[DFT (r2SCAN)] rhombohedral intermetallic Nb7Co6 (space group R-3m, #166), +1% uniaxial strain along [11-20]: density of states within about 0.4 eV of the Fermi level = 1.007 states/eV per atom, energy relative to the unstrained cell = 1.159 meV/atom, uniaxial stress, positive in tension = 3.022 GPa
[PET-MAD-S 1.6 (machine-learned potential)] tetragonal Ca2MgHgAs4 (calcium magnesium mercury arsenide) (space group I-4m2, #119): lowest optical phonon at the zone centre (negative if imaginary) = -196.3 cm⁻¹
[hybrid DFT (HSE06)] SrGaSiH (space group P3m1), +2.4% biaxial strain in the (10-10) plane, other dimensions held: calculated band gap = 0.93 eV
[B3LYP] Hg3Zn3Se4Te2 (space group P3m1), +1% biaxial strain in the (0001) plane (remark: doubtful: the k-mesh, or the interpolation on it, may be too coarse): calculated smallest direct gap = 0.352 eV
[DFT (r2SCAN)] cubic rubidium thioarsenate (space group I-43m, #217): calculated band gap = 2.58 eV
[DFT (PBEsol)] tetragonal intermetallic MnFePtNi (space group P4mm, #99), at 3 GPa (remark: not the ground state): volume = 12.6 Å³/atom
[HSE06+D3(BJ)] triclinic C8H5ClN4 (space group P-1, #2), +1% biaxial strain in the (001) plane, other dimensions held (remark: doubtful: a control may not isolate what it is meant to, or may not be quite as described): calculated smallest direct gap = 4.000 eV
[evGW@r²SCAN] orthorhombic BaCaTi2O6 (barium calcium titanium oxide) (space group Pmm2, #25), +2.4% biaxial strain in the (100) plane: calculated band gap = 5.48 eV